Computed values

bare Ru(0001) surface, C atom (in C2H6Al; bonded to 3 H and Al) of the adsorbed product of the step AlMe3 → AlMe2* + Me*, at a coverage of 0.99/nm² by r2SCAN ΔSCF on r2SCAN+rVV10 geometries (remark: its lab check passed, but had no case like this; the product may have lower forms) -> core-level C 1s binding energy (from the Fermi level, calibrated to one measured line) 283.38 eV
clean monoclinic HfO₂(1̄11) surface, C atom (in C5HF6O2; bonded to 3 F and C; C-F 1.34 to 1.35 Å, C-C 1.55 Å) of reacted hexafluoroacetylacetone (enol) (split into C5HF6O2 (on Hf) and H (on O)), at a coverage of 0.76/nm² by HSE06 ΔSCF on r2SCAN+rVV10 geometries (remark: its lab check passed, but had no case like this; other products may be lower) -> core-level C 1s binding energy (from the vacuum level of the adsorbate-free surface, calibrated to one measured line) 298.03 eV
hydroxylated α-Al₂O₃(0001) slab carrying 15.3 bridging OH groups per square nanometer of surface, C atom (in C2H6AlO3; bonded to 3 H and Al) of the adsorbed product of the step O-AlMe2* + O3 → O-AlMe(CH2-OOOH)* (earlier: AlMe3 monomer binds at O-H and loses Me as CH4), at a coverage of 0.73/nm² by PBEsol ΔSCF on r2SCAN+rVV10 geometries (remark: its lab check passed, but had no case like this; the product may have lower forms) -> core-level C 1s binding energy (from the vacuum level of the adsorbate-free surface, calibrated to one measured line) 287.54 eV
SiO₂(101) (α-cristobalite, single SiOH: 4.9 nm⁻²), C atom (in C9H24N3Zr; bonded to 2 H, N and C; one of 3 alike) of the adsorbed product of the step O-H* + Zr(NEtMe)4 → O-Zr(NEtMe)3* + HNEtMe, at a coverage of 0.61/nm² by HSE06 ΔSCF on r2SCAN+rVV10 geometries (remark: its lab check passed, but had no case like this; the product may have lower forms) -> core-level C 1s binding energy (from the vacuum level of the adsorbate-free surface, calibrated to one measured line) 290.87 eV
Mo(110)-(2×1)-O (θ = 1/2, 3-fold hollow sites), C atom (bonded to H, 2 C and Ru; one of 5 alike) of intact adsorbed RuCpEt(CO)2, at a coverage of 0.89/nm² by PBEsol ΔSCF on r2SCAN+rVV10 geometries (remark: its lab check passed, but had no case like this) -> core-level C 1s binding energy (from the Fermi level, calibrated to one measured line) 284.66 eV
Ir(111)-(2×2) with 0.25 ML of O in fcc sites, C atom (in C3H9Si; bonded to 3 H and Si; one of 3 alike) of reacted SiMe3Cl (split into C3H9Si (on O) and Cl (on Ir)), at a coverage of 0.98/nm² by r2SCAN ΔSCF on r2SCAN+rVV10 geometries (remark: its lab check passed, but had no case like this; other products may be lower) -> core-level C 1s binding energy (from the Fermi level, calibrated to one measured line) 283.32 eV